DFT results

[r2SCAN] rock-salt TiN [No. 225], vacancy-assisted diffusion of substitutional Cu on Ti sites: 3D migration energy barrier Em = 2.92 eV, max. ETS over solute jumps = 0.27 eV
[HSE06] zinc-blende ZnS [No. 216], Mo_{i} diffusion, triply positive, unpaired electrons: 3: 3D migration energy barrier Em = 1.41 eV
[r2SCAN] TiO2 [P42/mnm], Sc migration by the vacancy mechanism, rutile, on Ti's site, paired with a vacancy of Ti, charge -5 (remark: The guest and the vacancy have formal charges of one sign, so they may repel, and be kept together only by the definition): 3D migration energy barrier Em = 1.94 eV, max. ETS over solute jumps = 1.94 eV
[HSE06 on a learned potential's paths] chalcopyrite MgGeP2, Mg_{i} diffusion, ion charge: 2, path: the easiest: activation energy for migration = 0.50 eV